We ran r²SCAN on an O atom (neighbours Zn at 2.03 Å (which has 4 O), In at 2.12 Å (5 O), Zn at 2.15 Å (5 O), In at 2.16 Å (6 O); 4.91 Å from the defect) at an O vacancy (charge +1; the missing O was bonded to 1 Ga and 2 Zn; nearest metals Ga at 1.8 Å, Zn at 1.9 Å, Zn at 2.2 Å, Zn at 3.2 Å and Zn at 3.5 Å) in amorphous InGaZnO4 of low density (5.53 g/cm³) (remark: a learned potential made the glass; this form is never the stable one in HSE06) and found that its net s spin on the atom (in its PAW sphere) is 0.008 electrons and its net p spin on the atom (in its PAW sphere) is 0.082 electrons.